Simulation summary

1. monoclinic Sr₂Cu₂ZrS₅ in C2/m, holes: r2SCAN + SOC (remark: The undoped crystal's own electrons and holes change the coefficient by 10 μV/K or more up to 10¹⁸ per cm³ at 300 K, up to 10¹⁹ at 600 K and up to 10²⁰ at 900 K, and the second set's often at heavier doping and lower temperature too. Those values, of which some even have their sign reversed, hang on the gap, and on giving electrons and holes the same relaxation time. r2SCAN usually makes a gap too narrow. HSE06 gives these bands a gap of 0.91 eV) S (600 K, doping 1e+18 cm⁻³) -44 μV/K, S (600 K, doping 1e+19 cm⁻³) 232 μV/K, S (600 K, doping 1e+20 cm⁻³) 245 μV/K, S (600 K, doping 1e+21 cm⁻³) 116 μV/K
2. half-Heusler ScPdBi, conduction electrons: r2SCAN + SOC (remark: The undoped crystal's own electrons and holes change the coefficient by 10 μV/K or more up to 10¹⁹ per cm³ at 300 K, up to 10²⁰ at 600 K and up to 10²⁰ at 900 K, and the second set's often at heavier doping and lower temperature too. Those values, of which some even have their sign reversed, hang on the gap, and on giving electrons and holes the same relaxation time. HSE06 gives these bands a gap of 0.24 eV) S (600 K, doping 1e+18 cm⁻³) 17 μV/K, S (600 K, doping 1e+19 cm⁻³) -33 μV/K, S (600 K, doping 1e+20 cm⁻³) -247 μV/K, S (600 K, doping 1e+21 cm⁻³) -124 μV/K
3. monoclinic Pb₆Se₅ in C2/m, holes: HSE06 + SOC S (600 K, doping 1e+18 cm⁻³) -14 μV/K, S (600 K, doping 1e+19 cm⁻³) -13 μV/K, S (600 K, doping 1e+20 cm⁻³) -1 μV/K, S (600 K, doping 1e+21 cm⁻³) 40 μV/K
4. orthorhombic Ca₃Te₂Se in Immm, conduction electrons: HSE06 + SOC S (600 K, doping 1e+18 cm⁻³) -572 μV/K, S (600 K, doping 1e+19 cm⁻³) -374 μV/K, S (600 K, doping 1e+20 cm⁻³) -186 μV/K, S (600 K, doping 1e+21 cm⁻³) -54 μV/K
5. SrTeO3·H2O in P21/c, holes: r2SCAN + SOC (remark: The holes are so heavy that they may hop rather than move in bands, which the calculation assumes) S (600 K, doping 1e+18 cm⁻³) 763 μV/K, S (600 K, doping 1e+19 cm⁻³) 565 μV/K, S (600 K, doping 1e+20 cm⁻³) 366 μV/K, S (600 K, doping 1e+21 cm⁻³) 169 μV/K
6. orthorhombic Cs₂SiP₂ in Ibam, conduction electrons: r2SCAN + SOC S (600 K, doping 1e+18 cm⁻³) -702 μV/K, S (600 K, doping 1e+19 cm⁻³) -504 μV/K, S (600 K, doping 1e+20 cm⁻³) -308 μV/K, S (600 K, doping 1e+21 cm⁻³) -125 μV/K
7. orthorhombic Al₂GeO₅ in Cmcm, conduction electrons: r2SCAN + SOC S (600 K, doping 1e+18 cm⁻³) -485 μV/K, S (600 K, doping 1e+19 cm⁻³) -290 μV/K, S (600 K, doping 1e+20 cm⁻³) -119 μV/K
8. Sr3GaN3 in P63/m, electrons: r2SCAN + SOC (remark: The undoped crystal's own electrons and holes change the coefficient by 10 μV/K or more up to 10¹⁸ per cm³ at 900 K, and the second set's often at heavier doping and lower temperature too. Those values hang on the gap, and on giving electrons and holes the same relaxation time. r2SCAN usually makes a gap too narrow. HSE06 gives these bands a gap of 1.43 eV) S (600 K, doping 1e+18 cm⁻³) -406 μV/K, S (600 K, doping 1e+19 cm⁻³) -216 μV/K, S (600 K, doping 1e+20 cm⁻³) -75 μV/K
9. rhombohedral YScIn₂O₆ in R3, holes: r2SCAN + SOC S (600 K, doping 1e+18 cm⁻³) 847 μV/K, S (600 K, doping 1e+19 cm⁻³) 649 μV/K, S (600 K, doping 1e+20 cm⁻³) 450 μV/K, S (600 K, doping 1e+21 cm⁻³) 253 μV/K
10. orthorhombic Sn(SCN)F in Pnma, conduction electrons: HSE06 + SOC S (600 K, doping 1e+18 cm⁻³) -692 μV/K, S (600 K, doping 1e+19 cm⁻³) -494 μV/K, S (600 K, doping 1e+20 cm⁻³) -295 μV/K, S (600 K, doping 1e+21 cm⁻³) -102 μV/K
11. orthorhombic SrYCuTe₂S in Cmcm, conduction electrons: r2SCAN + SOC (remark: The undoped crystal's own electrons and holes change the coefficient by 10 μV/K or more up to 10¹⁸ per cm³ at 900 K, and the second set's often at heavier doping and lower temperature too. Those values hang on the gap, and on giving electrons and holes the same relaxation time. r2SCAN usually makes a gap too narrow. HSE06 gives these bands a gap of 1.04 eV) S (600 K, doping 1e+18 cm⁻³) -493 μV/K, S (600 K, doping 1e+19 cm⁻³) -300 μV/K, S (600 K, doping 1e+20 cm⁻³) -126 μV/K
12. Ba3Ti2O7 in I4/mmm, electrons: HSE06 + SOC S (600 K, doping 1e+18 cm⁻³) -604 μV/K, S (600 K, doping 1e+19 cm⁻³) -406 μV/K, S (600 K, doping 1e+20 cm⁻³) -213 μV/K, S (600 K, doping 1e+21 cm⁻³) -51 μV/K
13. monoclinic In₂HfS₃ in P2₁/m, conduction electrons: r2SCAN + SOC (remark: The undoped crystal's own electrons and holes change the coefficient by 10 μV/K or more up to 10¹⁹ per cm³ at 300 K, up to 10²⁰ at 600 K and up to 10²⁰ at 900 K, and the second set's often at heavier doping and lower temperature too. Those values hang on the gap, and on giving electrons and holes the same relaxation time. r2SCAN usually makes a gap too narrow. HSE06 gives these bands a gap of 0.11 eV) S (600 K, doping 1e+18 cm⁻³) -26 μV/K, S (600 K, doping 1e+19 cm⁻³) -49 μV/K, S (600 K, doping 1e+20 cm⁻³) -141 μV/K, S (600 K, doping 1e+21 cm⁻³) -69 μV/K
14. orthorhombic LaYZr₂O₇ in Imma, conduction electrons: r2SCAN + SOC S (600 K, doping 1e+18 cm⁻³) -566 μV/K, S (600 K, doping 1e+19 cm⁻³) -369 μV/K, S (600 K, doping 1e+20 cm⁻³) -183 μV/K, S (600 K, doping 1e+21 cm⁻³) -51 μV/K
15. monoclinic HfTi₂Ni₂Pd₂As₄ in Pm, conduction electrons: HSE06 + SOC S (600 K, doping 1e+18 cm⁻³) -10 μV/K, S (600 K, doping 1e+19 cm⁻³) -11 μV/K, S (600 K, doping 1e+20 cm⁻³) -23 μV/K, S (600 K, doping 1e+21 cm⁻³) -56 μV/K
16. β-anhydrous magnesium sulfate, holes: HSE06 + SOC S (600 K, doping 1e+18 cm⁻³) 764 μV/K, S (600 K, doping 1e+19 cm⁻³) 566 μV/K, S (600 K, doping 1e+20 cm⁻³) 368 μV/K, S (600 K, doping 1e+21 cm⁻³) 174 μV/K